Calculated properties

the RPA on formation and cohesion (on r2SCAN's orbitals) predicts that H-phase Ti2AlN has a cohesive energy by the RPA of 5.47 eV per atom.

the RPA on formation and cohesion (on r2SCAN's orbitals) gives YFe6Ga6 (Immm, orthorhombic) a cohesive energy by the RPA of 3.87 eV per atom and a formation energy by the RPA of -0.341 eV per atom.

the RPA on formation and cohesion (on r2SCAN's orbitals) predicts that Ti2N (P4/nmm) has a cohesive energy by the RPA of 5.91 eV per atom.

the RPA on formation and cohesion (on r2SCAN's orbitals) predicts that Cu3BS4 (I-42m, tetragonal) has a cohesive energy by the RPA of 3.65 eV per atom and a formation energy by the RPA of -0.362 eV per atom.